{"compound": "CdZn₂Hg₃S₃Se₃", "space_group": "P31m", "system": "(10-10) facet, film thickness 6.2 Å", "method": "r²SCAN", "⟨dNN⟩ [Å]": 2.388, "geometric slab thickness excluding atomic radii [Å]": 4.619, "shortest nearest-neighbor distance [Å]": 2.247}
{"compound": "NiGe", "system": "(100)-cut slab, approximately 8 Å thick, with Al on the outermost Ge sites", "method": "GGA-PBEsol", "⟨dNN⟩ [Å]": 2.338, "thickness excluding van der Waals radii [Å]": 6.952, "separation between a replacement atom and the closest atom in the rest of the thin film [Å]": 2.355}
{"compound": "NiPdGe₂", "space_group": "Pmn2₁", "system": "(100) facet, film thickness 3.5 Å", "method": "r²SCAN", "⟨dNN⟩ [Å]": 2.444, "geometric slab thickness excluding atomic radii [Å]": 2.648, "shortest nearest-neighbor distance [Å]": 2.444}
{"compound": "Sn3MgO4", "space_group": "Amm2", "system": "sheet, 1 layer", "method": "PBE+D3(BJ)", "⟨dNN⟩ [Å]": 2.111, "thickness excluding van der Waals radii [Å]": 2.407, "a [Å]": 3.892, "unit cell dimension b [Å]": 7.643}
{"compound": "AlGa₂Li₃O₆", "space_group": "C2/m", "system": "(100) facet, film thickness 4.3 Å", "method": "LDA", "⟨dNN⟩ [Å]": 1.825, "geometric slab thickness excluding atomic radii [Å]": 3.155, "shortest nearest-neighbor distance [Å]": 1.723}
{"compound": "CdO", "space_group": "Fm-3m", "system": "(001) surface, 11.8 Å film", "method": "GGA-PBEsol", "⟨dNN⟩ [Å]": 2.337, "geometric slab thickness excluding atomic radii [Å]": 9.385, "shortest nearest-neighbor distance [Å]": 2.329}
{"compound": "GaInSe₂", "space_group": "Pm", "system": "atomically thin sheet, 1L", "method": "PBE+D3(BJ)", "⟨dNN⟩ [Å]": 2.531, "thickness excluding van der Waals radii [Å]": 5.265, "a [Å]": 3.890, "unit cell dimension b [Å]": 13.50}
{"compound": "CdZnSe2", "space_group": "P3m1", "system": "(11-20) surface, 6.2 Å film", "method": "GGA-PBEsol", "⟨dNN⟩ [Å]": 2.451, "geometric slab thickness excluding atomic radii [Å]": 4.629, "shortest nearest-neighbor distance [Å]": 2.373}